At the Boltzmann equation in r2SCAN+rVV10 level, Ge1 In1 Te3 (P-31m) shows a coherence fraction κC/(κP + κC) at room temperature from r2SCAN BTE calculations of 5.97 %, a vdW-corrected r2SCAN phonon thermal conductivity κph in the direction of poorest heat conduction at room temperature of 0.77 W/(m·K) and a mean fractional phonon linewidth ⟨Γ/ω⟩ at room temperature from vdW-corrected r²SCAN of 2.7 %.

According to Boltzmann equation in r2SCAN+rVV10, Bi3 In1 Se6 (R3m) has a coherence fraction κC/(κP + κC) at room temperature from r2SCAN BTE calculations of 17.00 %, an average frequency-normalised phonon linewidth at room temperature (Boltzmann transport, r2SCAN) of 5.30 % and an average lattice thermal conductivity at room temperature from the Boltzmann transport equation with r2SCAN of 1.00 W/(m·K).

At the Boltzmann equation in r2SCAN level, BaSrV4N8 (P-31m) shows a coherence fraction κC/(κP + κC) at room temperature from r2SCAN BTE calculations of 5.11 %, a ratio of maximum to minimum directional lattice thermal conductivity at room temperature from the Boltzmann transport equation with the r2SCAN functional of 2.67, a lattice thermal conductivity along the least conductive direction at room temperature (BTE, r2SCAN) of 2.64 W/(m·K), an average frequency-normalised phonon linewidth at room temperature (Boltzmann transport, r2SCAN) of 1.34 % and an avg. lattice thermal conductivity (LTC) at room temperature with the r2SCAN meta-GGA of 5.57 W/(m·K).

At the Boltzmann equation in r2SCAN+rVV10 level, N1 Na1 Sn1 (P63mc) shows a coherence fraction κC/(κP + κC) at room temperature from r2SCAN BTE calculations of 0.49 %, a ratio of maximum to minimum directional lattice thermal conductivity at room temperature from the Boltzmann transport equation with the r2SCAN functional of 4.67, a lattice thermal conductivity along the least conductive direction at room temperature (BTE, r2SCAN) of 4.56 W/(m·K), an average frequency-normalised phonon linewidth at room temperature (Boltzmann transport, r2SCAN) of 1.13 %, an average lattice thermal conductivity at room temperature from the Boltzmann transport equation with r2SCAN of 15.72 W/(m·K) and a direction-averaged lattice thermal conductivity κL for 20 nm grains at room temperature from dispersion-corrected r2SCAN of 5.62 W/(m·K).

At the Boltzmann equation in r2SCAN+rVV10 level, chalcopyrite MgSiAs2 shows a coherence fraction κC/(κP + κC) at room temperature from r2SCAN BTE calculations of 0.65 %, a ratio of maximum to minimum directional lattice thermal conductivity at room temperature from the Boltzmann transport equation with the r2SCAN functional of 1.01, a lattice thermal conductivity along the least conductive direction at room temperature (BTE, r2SCAN) of 19.69 W/(m·K), an average frequency-normalised phonon linewidth at room temperature (Boltzmann transport, r2SCAN) of 0.54 % and an average lattice thermal conductivity at room temperature from the Boltzmann transport equation with r2SCAN of 19.75 W/(m·K).

At the Boltzmann equation in r2SCAN+rVV10 level, Cd1 In4 P4 Se1 (R3m) shows a coherence fraction κC/(κP + κC) at room temperature from r2SCAN BTE calculations of 0.64 %, a ratio of maximum to minimum directional lattice thermal conductivity at room temperature from the Boltzmann transport equation with the r2SCAN functional of 1.87, a lattice thermal conductivity along the least conductive direction at room temperature (BTE, r2SCAN) of 7.95 W/(m·K), an average frequency-normalised phonon linewidth at room temperature (Boltzmann transport, r2SCAN) of 0.80 % and a direction-averaged lattice thermal conductivity κL at room temperature from dispersion-corrected r2SCAN of 12.55 W/(m·K).

At the Boltzmann equation in r2SCAN level, monoclinic wolframite ScNbO4 shows a coherence fraction κC/(κP + κC) at room temperature from r2SCAN BTE calculations of 6.06 %, a lattice thermal conductivity anisotropy κ_max/κ_min at room temperature (r2SCAN) of 1.83, a κ_lat along the lowest-conductivity axis (T = 300 K, r²SCAN) of 5.69 W/(m·K), a mean phonon Γ/ω (r2SCAN, 300 K) of 1.9 % and an average lattice thermal conductivity at room temperature from the Boltzmann transport equation with r2SCAN of 8.31 W/(m·K).

According to Boltzmann equation in r2SCAN, gamma-B has a coherence fraction κC/(κP + κC) at room temperature from r2SCAN BTE calculations of 1.31 %, a ratio of maximum to minimum directional lattice thermal conductivity at room temperature from the Boltzmann transport equation with the r2SCAN functional of 2.22, a κ_lat along the lowest-conductivity axis (T = 300 K, r²SCAN) of 27.9 W/(m·K), an average frequency-normalised phonon linewidth at room temperature (Boltzmann transport, r2SCAN) of 0.58 % and an average lattice thermal conductivity at room temperature from the Boltzmann transport equation with r2SCAN of 42.98 W/(m·K). When B (phase not stated) is measured, the thermal conductivity is 27.7 W/(m K) (300 K).

According to Boltzmann equation in r2SCAN+rVV10, ZnInAsSe (R3m) has a coherence fraction κC/(κP + κC) at room temperature from r2SCAN BTE calculations of 0.81 %, a ratio of maximum to minimum directional lattice thermal conductivity at room temperature from the Boltzmann transport equation with the r2SCAN functional of 1.08, a lattice thermal conductivity along the least conductive direction at room temperature (BTE, r2SCAN) of 9.84 W/(m·K), an average frequency-normalised phonon linewidth at room temperature (Boltzmann transport, r2SCAN) of 1.56 % and an average lattice thermal conductivity at room temperature from the Boltzmann transport equation with r2SCAN of 10.10 W/(m·K).

At the Boltzmann equation in r2SCAN level, Ga2AlAsSe3 (Cm) shows a coherence fraction κC/(κP + κC) at room temperature from r2SCAN BTE calculations of 0.00 %, a lattice thermal conductivity anisotropy κ_max/κ_min at room temperature (r2SCAN) of 2.39, a κ_lat along the lowest-conductivity axis (T = 300 K, r²SCAN) of 6.29 W/(m·K), a mean phonon Γ/ω (r2SCAN, 300 K) of 0.7 % and an average lattice thermal conductivity at room temperature from the Boltzmann transport equation with r2SCAN of 9.87 W/(m·K).

According to Boltzmann equation in r2SCAN+rVV10, monoclinic MnSb2S4 has a coherence fraction κC/(κP + κC) at room temperature from r2SCAN BTE calculations of 14.00 % and an average frequency-normalised phonon linewidth at room temperature (Boltzmann transport, r2SCAN) of 4.50 %.

According to Boltzmann equation in r2SCAN, O4 Pb2 Pt1 (Pbam) has a coherence fraction κC/(κP + κC) at room temperature from r2SCAN BTE calculations of 8.94 %, an average frequency-normalised phonon linewidth at room temperature (Boltzmann transport, r2SCAN) of 2.61 % and an avg. lattice thermal conductivity (LTC) at room temperature with the r2SCAN meta-GGA of 2.45 W/(m·K).